Within r²SCAN, an added F atom (bonded to 1 Zr at 2.16 Å and 3 Ti at 2.20 to 2.24 Å; 1.1 Å outside the electrode's outer plane that the polarization points towards) at interstitial F (1.1 Å outside the electrode's outer plane that the polarization points towards) in a stack of orthorhombic Hf0.5Zr0.5O2 between TiN(111) electrodes (remark: one small model of the interface; the stack's own moments are left out) is found to have a Bader charge on F in the ground state of -0.84 e.
surface-bound NO on aluminum-terminated Ni2Al3(10-11) was studied in detailed balance with unit sticking on rev-vdW-DF2 (remark: this method missed its lab check on binding energies), where its log10 k_des(200 °C) in s⁻¹ equals -26.7, its log10 k_des(300 °C) in s⁻¹ equals -19.0 and its log10 k_des(400 °C) in s⁻¹ equals -13.7.
The recoil ejection of Mo from the surface of single-layer MoS2 in which S has been replaced by O at a density of 2.9 per square nanometre (Mo kicked along the outward surface normal with 19.8 eV, bonded by 4 Mo-S and 2 Mo-O bonds, 1.66 Å beneath the topmost atom, 1.40 nm² supercell, T = 0 K, single trajectory) was studied in r2SCAN molecular dynamics, where its rise in potential energy 8.64 fs into the simulation equals 3.08 eV, its rise in potential energy 18.78 fs into the simulation equals 6.14 eV, its rise in potential energy 28.39 fs into the simulation equals 6.46 eV, its rise in potential energy 40.42 fs into the simulation equals 8.51 eV, its rise in potential energy 53.16 fs into the simulation equals 10.31 eV and its rise in potential energy 64.91 fs into the simulation equals 11.80 eV.
Within TASK, V_Si near the polar-face nitrided SiO2–4H-SiC interface (1.3 Å into the 4H-SiC from interface 2, the C face, (000-1), of 4H-SiC against nitrided SiO2, at a site bonded to 2 C + 2 N) (remark: one site in one model; the defect moves or rebonds away from this site; includes a wider rearrangement of the stack; not converged with the cell's size; the same calculation in HSE06 missed its lab check) is found to have an E(+2/0) − E_V in terms of the 4H-SiC valence band edge of 1.18 eV.